Calculations on P_Ru at the Σ3 (112)[1-10] STGB in CsCl-type RuAl (segregation site: most compressed Ru, boundary area per solute atom = 0.87 nm²) with r2SCAN (remark: not checked against measurements; the host has moments that may be an artifact) yield an energy change on moving the solute from a substitutional site in bulk RuAl to the segregation site of 0.32 eV.